Simulation summary

| Formula | Symmetry | Method | Debye temperature from elastic constants [K] |
|---|---|---|---|
| Ba4N2FBr | R-3m | DFT-PBEsol | 222.9 |